Calculated properties

Within PBEsol, a B dopant on a C site in hexagonal AlInTi4C2 (P-6m2, #187) (1 of 8 replaced) is found to have a lattice constant a of 3.084 angstrom, a unit-cell edge length c of 13.87 angstrom, a mean dopant–neighbour distance over the 6 closest atoms of 2.149 angstrom and a change in cell volume per atom of 0.953 %.
Experiment gives LiF (Fm-3m) an electron affinity of 1 eV (nanostructure, 15 nm nanocrystalline film on Si(001), not epitaxial, (e). the LiF(001) surface (4.0 Å slab) was studied in PBEsol, where its electron affinity equals 0.80 eV.